DFT results

Within r²SCAN, AgMg2InSe4 [Cm] is found to have a bulk modulus of 46 GPa.

Cu1 Mg6 Pt5 [P2/m] was studied in RPBE, where its adsorption energy of Cl by RPBE equals -1.222 eV.

KCa2LaF8 [I4/mmm] was studied in HSE, where its computed band gap equals 8.94 eV.

Ta4NiGa [P4/mcc] was studied in r²SCAN, where its energy of formation equals -0.29 eV/atom.

Au1 N24 V47 [Cm] was studied in r²SCAN, where its energy of formation equals -1.03 eV/atom.

The (001) surface of DyPt3Si2 [C2/m] was studied in r²SCAN, where its work function equals 3.27 eV.

Within r2SCAN+rVV10, Cl4 Cs2 Yb1 [I4/mmm] is found to have a bulk modulus of 22 GPa.

Ba8ScRh7F40 [P-1] was studied in r²SCAN, where its computed band gap equals 0.85 eV.

Within r²SCAN, the (101) facet of K2 O4 Ru1 [Pnma] (remark: perhaps lowered by a distortion) is found to have a surface energy of 0.33 J/m2.

Within r²SCAN, Bi1 P1 Th2 [R3̄m] is found to have a shear modulus of 43 GPa and a Young's modulus of 111 GPa.

Within HSE, orthorhombic perovskite TbCoO₃ (remark: 4f levels left out) is found to have a computed band gap of 3.13 eV.

As2 Ca1 Ni5 [Immm] was studied in r²SCAN, where its bulk modulus equals 136 GPa.